First-principles data

formula  space group  case  theory  remark  result
Hg2Zn5Se7  #119  -  HSE06 hybrid DFT  -  mean atomic volume 25 Å³ per atom
Mg2PbZnS4  #156  -  HSE06 hybrid DFT  -  calculated Eg (direct) 2.341 eV; harmonic mean of the directional hole effective masses 1.650 m_0
In3GaP4  #38  -  r2SCAN meta-GGA  without LO-TO splitting  highest Γ-point phonon frequency 345 cm^-1
Ca2IrO4  I4/mmm  -  DFT-LDA  -  formation enthalpy -2.3 eV per atom
Cu6Si2O7  P2/c  -  evGW0@r2SCAN  -  calculated Eg (direct) 1.569 eV
Nb3Ru2Mo2  #166  -  PET-OMAD-S (machine-learned potential)  -  elastic stiffness coefficient c44 74.73 GPa; Poisson's ratio (Voigt–Reuss–Hill average) 0.351; polycrystalline longitudinal elastic wave velocity vl 5.656 km s⁻¹; vt (polycrystal) 2.711 km s⁻¹; θD from elastic constants 363.2 K
SrReF6  #166  -  DD-RSH-CAM  -  net magnetization 0.4 μ_B/atom
La2Pt8NiPd  #191  -2% biaxial strain in the (10-10) plane  PET-OMAD-S (machine-learned potential)  -  mean atomic volume 18 Å³ per atom
PbLiSeF  P4/nmm  -  r2SCAN meta-GGA  -  formation enthalpy -1.7 eV per atom
SrCa3O12  #5  -  mBJ  -  calculated bandgap energy 5.1 eV
C4H5N3O2  #1  at 1.5 GPa  r2SCAN+D3(BJ)  -  lowest zone-centre optic mode frequency (negative when imaginary) 92.75 cm^-1
RbTaP2O8  #12  +1.5% uniaxial strain along [001]  HSE06 hybrid DFT  -  calculated Eg (direct) 5.137 eV
BaAu3Ni2  P6/mmm  -  AM05  -  mean atomic volume 18 Å³ per atom
Ru7Pb3  #12  -  HSE12s  -  calculated bandgap energy 0.0 eV
CdHg2S2Se  #160  -2.25% biaxial strain in the (0001) plane  GGA-PBEsol  -  strain energy per atom 8.011 meV/atom; mean in-plane stress σ∥ (positive = tensile) -2.087 GPa
ZnHgSe2  #115  -  PBEsol+D3(BJ)  -  lowest zone-centre optic mode frequency (negative when imaginary) 19.56 cm^-1
RbICl6  R-3m  -  HSE06 hybrid DFT  -  calculated Eg (direct) 2.492 eV; median photon energy of the optical transitions 4.711 eV
CuNi2Se4  C2/m  -  GGA-PBEsol  -  formation enthalpy -0.3 eV per atom
HfVSe2Te2  #164  -  PBEsol+DMFT  -  largest paramagnetic-state d-shell local moment at long times 1.512 μ_B; instantaneous d-shell moment (maximum over sites) 2.213 μ_B; quasi-particle mass in units of the bare band mass 2.381
YCo2Ga2  #139  -  HSE12  -  mean density of states in a window of roughly ±0.2 eV centred on EF 0.338 states/eV per atom
KAs4N3O6  #191  -  DD-r2SCANH  -  calculated Eg (direct) 5.633 eV; median photon energy of the optical transitions 9.992 eV
copper(III) fluoride (CuF3)  #12  -  DFT-LDA  doubtful: a missing or small moment may come from starting with too little spin, or none  maximum spin magnetic moment on a single atom 0.000 μ_B
Y2O2Te  I4/mmm  +2% biaxial strain in the (110) plane, other dimensions held  EV93  doubtful  electron effective mass m* 1.59 m_0
Co3In2  #164  -  GGA-PBEsol  -  elastic stiffness coefficient c13 86.26 GPa; elastic stiffness coefficient c33 166.7 GPa; elastic stiffness coefficient c44 54.11 GPa; maximum spin magnetic moment on a single atom 1.756 μ_B; Poisson's ratio (Voigt–Reuss–Hill average) 0.380; polycrystalline longitudinal elastic wave velocity vl 4.361 km s⁻¹
ZnGaF5  #71  +3% uniaxial strain along [100]  r2SCAN meta-GGA  doubtful: two programs disagree under PBEsol  strain energy per atom 6.573 meV/atom
W2PtCo2Si4  P3m1  -  GGA-PBEsol  -  elastic stiffness coefficient c33 304.8 GPa; elastic stiffness coefficient c44 68.59 GPa; Poisson's ratio (Voigt–Reuss–Hill average) 0.376; polycrystalline longitudinal elastic wave velocity vl 5.351 km s⁻¹; vt (polycrystal) 2.382 km s⁻¹; θD from elastic constants 328.7 K
HfSnTe4  #12  -  MACE-MPA-0 (machine-learned potential)  doubtful: it includes the strain energy of another functional's geometry  formation enthalpy -0.5 eV per atom
BeAg2GeTe4  Ama2  on the lattice of BeAg2SnTe4  HSE06 hybrid DFT  -  calculated Eg (direct) 0.411 eV
Pd2In3  P-3m1  -2% biaxial strain in the (10-10) plane  r2SCAN meta-GGA  doubtful  strain energy per atom 9.622 meV/atom
Sc2ZrIn  #123  -  HSE12s  -  lowest zone-centre optic mode frequency (negative when imaginary) 112.4 cm^-1
Ti6Nb3FeRu2  Cmmm  -1.5% uniaxial strain along [100]  r2SCAN meta-GGA  -  lattice parameter a 4.242 angstrom; length of lattice vector b 13.02 angstrom; lattice constant c 6.813 angstrom; density 7.272 g/cm^3; ⟨dNN⟩ 2.660 angstrom; distance from ruthenium to the closest atom in its first coordination shell 2.602 angstrom
lead molybdate (PbMoO4)  #88  at 16 GPa  TASK  -  harmonic mean of the directional hole effective masses 1.004 m_0